- Ag₂BaSi₂ in No. 139, +1% equibiaxial strain in (110): HSE06 hybrid DFT (remark: without LO-TO splitting) maximum zone-center phonon frequency (no LO-TO splitting) 366 1/cm
- PdSrP in No. 194: optB88-vdW theoretical VBM–CBM gap 0.00 eV